Calculated properties

Within PBE0-D3(BJ)//ωB97X-D3(BJ), the gas-phase ligand exchange Mo((CH3)3CN)2(N(CH3)2)2 + AlH3 → MoH((CH3)3CN)2(N(CH3)2) + AlH2(N(CH3)2) (remark: not checked against measurements) is found to have a ΔrH(298 K) of -39.6 kJ mol⁻¹.

the gas-phase silylation MoF5 + SiHCl3 → Mo(SiCl3)F4 + HF was studied in PW6B95-D3(BJ)//ωB97X-D3(BJ) (remark: not checked against measurements), where its ΔrH(298 K) equals 70.4 kJ mol⁻¹.

Within r2SCAN-D4//ωB97X-D3(BJ), the gas-phase silylation MoO2Br2 + Si2Cl6 → MoO2(SiCl3)Br + SiBrCl3 (remark: not checked against measurements; a species has a lower, rearranged form) is found to have a ΔrH(298 K) of 48.4 kJ mol⁻¹.

Within ωB97M-V//ωB97X-D3(BJ), the gas-phase silylation Ir(hfac)(CO)2 + SiH4 → Ir(SiH3)(CO)2 + Hhfac (Hhfac: hexafluoroacetylacetone (enol), hfac: hexafluoroacetylacetonate) (remark: not checked against measurements) is found to have a ΔrH(298 K) of 137.0 kJ mol⁻¹, a Gibbs free energy change for the reaction at 100 °C and 1 bar of 112.3 kJ mol⁻¹, a Gibbs free energy change for the reaction at 200 °C and 1 bar of 105.4 kJ mol⁻¹, a Gibbs free energy change for the reaction at 300 °C and 1 bar of 98.5 kJ mol⁻¹ and a Gibbs free energy change for the reaction at 400 °C and 1 bar of 91.6 kJ mol⁻¹.

Within r2SCAN-D4//ωB97X-D3(BJ), the gas-phase reaction Ni(allyl)Cp + SiH(CH₃)₃ → NiHCp + Si(CH₂CHCH₂)(CH₃)₃ (remark: not checked against measurements) is found to have a ΔrH(298 K) of 131.2 kJ mol⁻¹.

the gas-phase reaction Ru(C2H5)Cp(CO)2 + SiH3NHSiH3 → Ru(N(SiH3)2)Cp(CO)2 + C2H6 (second reactant: a molecular model of an imide bridge; surface modeled: silicon nitride) was studied in ωB97M-V//ωB97X-D3(BJ) (remark: not checked against measurements), where its ΔrH(298 K) equals -18.6 kJ mol⁻¹, its Gibbs free energy change for the reaction at 100 °C and 1 bar equals -4.6 kJ mol⁻¹, its Gibbs free energy change for the reaction at 200 °C and 1 bar equals -1.1 kJ mol⁻¹, its Gibbs free energy change for the reaction at 300 °C and 1 bar equals 2.4 kJ mol⁻¹ and its Gibbs free energy change for the reaction at 400 °C and 1 bar equals 5.9 kJ mol⁻¹.

the bimolecular gas-phase exchange W(CH₃)₆ + BH₃ → WH(CH₃)₅ + BH₂CH₃ was studied in PBE0-D3(BJ)//ωB97X-D3(BJ) (remark: not checked against measurements), where its ΔrH(298 K) equals -67.2 kJ mol⁻¹.

the silylation channel of the gas-phase GeCl₄ + Si₂Cl₆ reaction leading to GeCl₃SiCl₃ + SiCl₄ was studied in CCSD(T)//ωB97X-D3(BJ) (remark: not checked against measurements), where its ΔrH(298 K) equals -44.7 kJ mol⁻¹.